At the HSE level, near-interfacial V_O defect with one H atom added, a-HfO₂ on a-SiO₂ (2.0 Å into the amorphous HfO2 from interface 1) (remark: one site in one model; a metastable level; the glass itself may hold the carrier; includes a wider rearrangement of the stack; this method missed its lab check) shows a (-1/-2) charge transition level above the a-HfO₂ VBM of 5.01 eV and a (-2/-3) charge transition level above the a-HfO₂ VBM of 4.85 eV.